Simulation summary

Crystal	Space group	Theory	Remark	Result
trigonal Ni$_2$AuSn$_2$	P3m1	DFT-PBEsol	-	V/N 16.7 Å³/atom
Sr2PdCuN	P4/mmm	PET-MAD-S 1.6 (machine-learned potential)	-	softest optical mode frequency at q = 0 (negative if unstable) 56.34 1/cm
hexagonal NaAuI$_2$	P6$_3$/mmc	MS2	doubtful: it includes the strain energy of another functional's geometry	E$_f$ -0.66 eV per atom
cubic BeTe	F$\bar{4}$3m	RPA@r2SCAN	-	E$_f$ -0.56 eV per atom